First-principles data

RS-DDH gives GaSbO4 (P2/c) a calculated band gap of 3.7 eV. GGA-PBEsol predicts that Ir7Ni2Fe2Mn (Cmm2) has a magnetic moment of 0.6 μB/atom. r2SCAN-L predicts that SnNbS2Se2 (C2/m) has a calculated band gap of 0.0 eV. SCAN+rVV10 predicts that ZrS3 (P21/m) has an electron effective mass of 0.74 m_e. GGA-PBEsol predicts that Ag2Sc3 (I4/mmm) has a volume of 20 Å³/atom. GGA-PBEsol predicts that Bi2O2Se (I4/mmm) has an onset of strong absorption (10 per μm) of 1.676 eV, a reflectance at 589 nm of 40.91 %, a refractive index at 589 nm of 4.337, an extinction coefficient at 589 nm of 0.935, a refractive index at 193 nm of 1.133 and an extinction coefficient at 193 nm of 1.794. DFT-LDA predicts that L12 Ni3Sn (Pm-3m) has a formation energy of -0.2 eV/atom. Measurements on Ni3Sn (MgCd3 type, P63/mmc) find a formation enthalpy of -24.6 kcal/mol (298 K). r2SCAN+D3(BJ) gives Hf2STe3 (C2/m) (+3% biaxial strain in the (100) plane, other dimensions held) an energy relative to the unstrained cell of 15.96 meV/atom and a mean in-plane stress, positive in tension of 2.848 GPa. r²SCAN gives Ni5Fe3 (R-3m) (-1.6% biaxial strain in the (0001) plane) a magnetic moment of 1.5 μB/atom. r²SCAN gives Ga4HfSc (F-43m) (on the lattice of ScHfAl4) a mean distance to the nearest neighbour of 2.795 Å and a mean distance from the Ga site to its 6 nearest neighbours of 2.645 Å. HSE predicts that Nb5Si3 (I4/mcm) (-3.6% biaxial strain in the (110) plane) has a density of states within about 0.4 eV of the Fermi level of 0.321 states/eV per atom. HSE gives AlInPAs (Cm) a calculated smallest direct gap of 1.922 eV. WC predicts that CoNiPt2 (P-6m2) has a density of states within about 0.2 eV of the Fermi level of 1.266 states/eV per atom, a spin polarisation near the Fermi level of -68.63 % and a largest spin moment on one atom of 1.946 μB. MACE-MPA-0 (machine-learned potential) gives Pb3SiO (Pm-3m) (remark: without LO-TO splitting) a highest zone-center phonon of 113 cm-1. GGA-PBEsol gives Mg2Sc2O5 (P63/mmc) (-4.5% uniaxial strain along [1-100], other dimensions held) an energy relative to the unstrained cell of 20.26 meV/atom and a uniaxial stress, positive in tension of -11.75 GPa. GGA-PBEsol gives HgTa8 (I4/mmm) (+1.6% uniaxial strain along [110]) a volume of 18 Å³/atom. BEEF-vdW gives SrGa2PtO6 (R-3) an onset of strong absorption (10 per μm) of 3.874 eV, a reflectance at 589 nm of 15.38 %, a refractive index at 589 nm of 2.290, an extinction coefficient at 589 nm of 0.000, a refractive index at 193 nm of 1.422 and an extinction coefficient at 193 nm of 0.844. PET-MAD-S 1.6 (machine-learned potential) gives Rh2SrSiGe (P4/nmm) a shear modulus (Hill average) of 43.75 GPa, a Young's modulus (Hill average) of 116.2 GPa, an energy relative to the Cm structure of 86.99 meV/atom, a Poisson's ratio (Hill average) of 0.328, a longitudinal speed of sound in a polycrystal of 4.848 km/s and a transverse speed of sound in a polycrystal of 2.455 km/s. GGA-PBEsol predicts that HfSrS3 (R-3) has a volume of 24 Å³/atom. HSE predicts that ScAgSe2 (P3m1) has an electron effective mass of 0.78 m_e. r²SCAN gives MnRbCsF5 (Pmmm) (remark: doubtful) an electron effective mass of 3.82 m_e. PBEsol0 gives Cu3I2ClBr6 (C2/m) (on the lattice of Ag3I2ClBr6) a calculated band gap of 1.3 eV. GGA-PBEsol gives Ni6Cu5Al (Immm) (+2% uniaxial strain along [010], other dimensions held) a density of states within about 0.4 eV of the Fermi level of 1.130 states/eV per atom, an energy relative to the unstrained cell of 2.882 meV/atom and a uniaxial stress, positive in tension of 4.346 GPa. r²SCAN predicts that TbPdAl5 (P4/mmm) has a formation energy of -0.6 eV/atom. r²SCAN predicts that G-phase Al12Mn has a volume of 16 Å³/atom. PBEsol+DMFT predicts that Ta2VSnSe8 (P3m1) (-3% uniaxial strain along [11-20]) has a largest lasting moment of a d shell in the paramagnet of 1.209 μB, a largest instantaneous moment of a d shell of 2.135 μB and a mass enhancement of the quasiparticles of 1.722. GGA-PBEsol gives Sc5SbBi4 (Immm) a density of states within about 0.2 eV of the Fermi level of 0.204 states/eV per atom. SOGGA gives PbGaZn4Ag2Ba2 (C2) (-0.8% uniaxial strain along [010]) a calculated band gap of 0.0 eV. GGA-PBEsol gives PbIrBa (P4/nmm) a density of states within about 0.2 eV of the Fermi level of 0.714 states/eV per atom. SevenNet-0+D3(BJ) (machine-learned potential) predicts that Ag2InF5 (Cmcm) (-1% biaxial strain in the (010) plane) has a volume of 18 Å³/atom. r2SCAN+D3(BJ) gives SiNH6F (R3m) (at 0.5 GPa) an onset of strong absorption (10 per μm) of 7.111 eV, a reflectance at 589 nm of 5.047 %, a refractive index at 589 nm of 1.579, an extinction coefficient at 589 nm of 0.000, a refractive index at 193 nm of 1.904 and an extinction coefficient at 193 nm of 0.024. GW (G0W0@PBE) gives SnGeO4 (Cmmm) a calculated smallest direct gap of 2.762 eV.